First-principles data

Calculations on Co incorporated on the Zn sublattice in ilmenite-type ZnSnO3 (12.5% Co) with HSE06 hybrid DFT yield a lattice constant a of 5.293 Å, a lattice constant c of 14.11 Å, a mean distance from the doped site to its 6 nearest neighbours of 2.158 Å and a change in volume per atom of -0.041 %.
With r2SCAN meta-GGA, we obtain for CsCu2Cl2I (P21/m, monoclinic) a lattice constant a of 7.645 Å, a lattice constant b of 5.545 Å and a lattice constant c of 8.798 Å.
Calculations on KFeMo2O8 (10-10) (P-3m1, trigonal) (14.8 Å film) with DFT (PBEsol) yield a surface energy of 1.60 J/m².
With r2SCAN+D4, we obtain for a neutral Br vacancy in HgC4N2H4Br2 (C2/m, monoclinic) (26-atom cell) a net spin moment of the cell of 1 μB and a largest spin moment on one atom of 0.359 μB.
Calculations on P incorporated on the N sublattice (next to 1 Li, 1 Nb and 4 Sc) in LiSc2NbN4 (Fmm2, orthorhombic) (1 in 16) with rVV10 (remark: doubtful: it includes the strain energy of another functional's geometry) yield a substitution energy of 3.44 eV.
Calculations on In substituting for Al in YAlGeO5 (Pbam) (1 in 4) with DFT-LDA (remark: doubtful: it includes the strain energy of another functional's geometry) yield a substitution energy of 5.58 eV.
Calculations on a neutral N interstitial in ScZrP2 (R-3m, rhombohedral) (52-atom cell, from the pure elements) with optB88-vdW (remark: doubtful: it includes the strain energy of another functional's geometry) yield a formation energy of 0.85 eV.
Calculations on a neutral As antisite on the Ga site (site 6 of 8) in Ga8P2As3Sb3 (Pm, monoclinic) (32-atom cell, from the pure elements) with r2SCAN meta-GGA yield a formation energy of 2.06 eV.
With PET-OMAD-S (machine-learned potential), we obtain for Ir4Rh2Co2Al7Ga (C2/m, monoclinic) (close pair) an interaction energy of the pair (negative for attraction) of 0.000 eV.
With DFT-LDA, we obtain for Pb incorporated on the Y sublattice in delafossite YCuO2 (R-3m, rhombohedral) (1 in 7) (remark: doubtful: it includes the strain energy of another functional's geometry) a substitution energy of 7.33 eV.
With GW (G0W0 from r2SCAN), we obtain for the (100) surface of beta-PbO2 (P42/mnm) (7.5 Å film) a calculated band gap of 1.65 eV. When bulk PbO2 (β, P42/mnm) is measured, the optical gap is 1.7 eV.
Calculations on a 2D sheet of TaFeTe2 (P3m1, trigonal) (3 layers) with optB86b-vdW (remark: doubtful) yield a work function of 4.49 eV.
With HSE06 hybrid DFT, we obtain for Ga substituting for Se in Ni3Se4O10Cl2 (C2/m) (1 in 8) (remark: not the ground state) a substitution energy of -0.12 eV.
With HISS, we obtain for SnGa4O7 (Pmn21, orthorhombic) a calculated widest gap near the Fermi level of 4.493 eV and a calculated gap between filled and empty levels of 4.493 eV.
Calculations on the (010) surface of WMoGeSi3 (Cmcm) (4.0 Å film) with r2SCAN meta-GGA yield a work function of 4.67 eV.
Calculations on Al incorporated on the Sc sublattice in monoclinic wolframite ScNbO4 (1 in 4) with HSE06 hybrid DFT yield a substitution energy of 2.31 eV.
Calculations on TaPt5 (C2/m, monoclinic) with r2SCAN meta-GGA yield a volume of 15.5 Å³ per atom.
Calculations on Ge incorporated on the In sublattice (next to 8 In and 4 Y) in YScIn6 (P4/mmm, tetragonal) (1 in 24) with r2SCAN meta-GGA yield a density of states within about 0.4 eV of the Fermi level of 0.402 states/eV per atom.
With HSE06 hybrid DFT, we obtain for a neutral Y vacancy (next to 1 Bi, 2 P and 3 Te) in Y6BiP2Te3 (P-1, triclinic) (36-atom cell, from the pure elements) (remark: doubtful: it includes the strain energy of another functional's geometry) a formation energy of 2.62 eV.
Calculations on RuRh2Co2Al5 (010) (Cm, monoclinic) (8.2 Å film) with optB86b-vdW (remark: doubtful: it includes the strain energy of another functional's geometry) yield a surface energy of 2.49 J/m².
With HSE06 hybrid DFT, we obtain for InGa3AlP5 (Cm) a lattice constant a of 20.40 Å, a lattice constant b of 3.923 Å, a lattice constant c of 5.557 Å, a density of 3.925 g/cm³, a mean distance to the nearest neighbour of 2.381 Å and a β of the conventional cell of 105.8 °.
With HSE06 hybrid DFT, we obtain for TaZnAl2 (P4/mmm, tetragonal) a density of states within about 0.4 eV of the Fermi level of 0.321 states/eV per atom.
With r2SCAN meta-GGA, we obtain for a neutral Mg vacancy (20-fold site) in Mg3Ag2Al7 (R-3m) (48-atom cell) a mean outward shift of the defect site's first shell of neighbours of 0.003 Å and a largest shift of a host atom of 0.027 Å.
Calculations on IrPdNi4Ge4Si2 (I4mm) with DFT-LDA yield a formation energy of -0.23 eV per atom.